[PET-OMat-S (machine-learned potential)] VCr3(010) surface (#63), t_film = 8.0 Å: surface energy = 3.09 J m⁻²